MgO (Fm-3m), Sc on Mg's site next to a vacancy of Mg, charge -1, atom: O with 5 Mg at 1.98 to 2.05 Å, 2.2 Å from the defect / PBEsol ΔSCF on r²SCAN geometries (remark: such values missed their lab check) / ΔBE(O 1s) vs. defect-free bulk: -1.10 eV
indium gallium oxide (amorphous, 2 In per 1 Ga), O atom (of those within 4 Å) whose 1s level changes most at an O vacancy (charge +2) / LAK ΔSCF on r²SCAN geometries (remark: not checked against measurements; a learned potential made the glass; some sites aren't minima in HSE06; some sites include a lasting rearrangement of the glass) / O 1s binding energy shift scatter (1σ, 35 sites): 0.43 eV
(0001)-oriented beta-Si₃N₄ with surface concentrations of 6.0 NH₂/nm2 and 6.0 NH/nm2, reaction N-Zr(NH2)(NMe2)2* + NH3 → N-Zr(NH2)2(NMe2)* + HNMe2 (co-reactant's ligand exchange; following N-H* + Zr(NMe2)4 → N-Zr(NMe2)3* + HNMe2 and then N-Zr(NMe2)3* + NH3 → N-Zr(NH2)(NMe2)2* + HNMe2; the grafted Zr is bonded to one NH and one NH2 of the surface), cell area 1.50 nm² / r²SCAN+rVV10 (remark: charges from the smooth valence density) / q_Bader(reacting Zr) at the TS: 2.44 e / q_Bader(reacting H) at the TS: 0.49 e
interstitial oxygen close to the interface of a-HfO₂ on 1L WSe₂, 0.2 Å into the monolayer WSe2 from interface 1, bonded to 1 Hf + 1 Se at charge 0, bonded to 3 Hf at charge -2 / HSE06+D3(BJ) (remark: one site in one model; shallow levels aren't counted; the defect moves or rebonds away from this site; its depth differs with its charge) / stable net charge for a Fermi energy anywhere between the band edges of the WSe₂ monolayer: -2 e
amorphous mixed oxide of indium, gallium and zinc in the atomic proportions 2:3:1, O atom (bonded to 1 In and 2 Ga; 2.56 Å from the defect) at an O vacancy holding one H (charge +1; as H on metal; the missing O was bonded to 1 In, 1 Ga and 1 Zn; nearest metals In at 1.7 Å, Zn at 2.1 Å, Ga at 2.4 Å, In at 3.2 Å and In at 3.4 Å) / DFT-r2SCAN (remark: such values missed their lab check; a learned potential made the glass; includes a lasting rearrangement of the glass) / ¹⁷O NMR quadrupolar coupling parameter C_Q: 5.92 MHz / η (EFG): 0.77
reaction CH₃NCH₂* → CH₃N* + CH₂* on Al/Cu-terminated θ-CuAl₂(101) / rev-vdW-DF2 (remark: not checked against measurements) / ΔE_rxn (species adsorbed separately): -0.20 eV
CHF₃ on fluorinated anatase TiO₂(101), 5.2 terminal + 5.2 bridging F per nm², 0.86 intact molecules per nm² / ωB97M-V//r²SCAN+rVV10 (remark: not checked against measurements) / adsorption energy, negative when adsorption is favourable: -0.23 eV
zeta-diniobium pentoxide, fluorine interstitial / r²SCAN with HSE06 band edges (remark: a lower state may be missing; the guest may have taken a host atom's site; a further charge may be stable) / max. stable charge state q: 4 e